DFT results

Task: estimate the r2SCAN molecular dynamics result for the recoil ejection of CuF from the surface of clean Cu(111) + 9.1 F/nm² (kick along the outward normal to the group CuF as a whole with ligands that it shared with its neighbours, which has 9 Cu-Cu, 1 Cu-F and 2 F-Cu bonds to the surface and whose Cu lies 1.33 Å below the highest atom, 0.66 nm² cell at 0 K, one trajectory after a recoil of 6.213 eV) (remark: may be off, as the trajectory didn't conserve energy well).
Answer: peak restoring force on the CuF group 2.45 eV/Å, height gain of the CuF at peak restoring force 0.710 Å, polar ejection angle θ of CuF at the moment of escape 18 deg, lateral center-of-mass kinetic energy of CuF upon detachment from the surface 0.07 eV, kinetic energy of the CuF group about its centre of mass as it comes free 1.19 eV and E_kin of the slab at the instant the ejected CuF clears the surface 0.29 eV